First-principles data

According to ωB97M-V (PySCF), the insertion of AlF into H3Sn-PH2 has a binding energy of the complex of 13.06 kJ/mol, an insertion barrier of 84.94 kJ/mol and a reaction energy of -87.14 kJ/mol.

According to ωB97M-V (Psi4, def2-TZVPD), the insertion of SnCl₂ into the H₃Sn–NH₂ bond has a binding energy of the complex of 112.03 kJ/mol, an insertion barrier of 27.13 kJ/mol and a reaction energy of -47.35 kJ/mol.

At the CCSD(T) (Psi4, jul-cc-pV(D+d)Z) level, the insertion of AlCl into the H₃Si–NH₂ bond shows a binding energy of the complex of 33.22 kJ/mol, an insertion barrier of 72.24 kJ/mol and a reaction energy of -107.30 kJ/mol.

According to ωB97M-V (PySCF, def2-TZVPD), the insertion of AlCl into H3Si-NHSiH3 has a binding energy of the complex of 22.26 kJ/mol, an insertion barrier of 76.52 kJ/mol and a reaction energy of -103.36 kJ/mol.